[HSE06 on r²SCAN geometries] BN in the cubic F-43m structure with 3.12% of the B atoms replaced by Be (2.7×10²¹ cm⁻³), periodic array of neutral dopants, at the undoped r2SCAN lattice, no spin-orbit coupling (remark: this method missed its lab check): free-hole optical mass m_opt = 0.722 m_e, ωp (unscreened) = 2.25 eV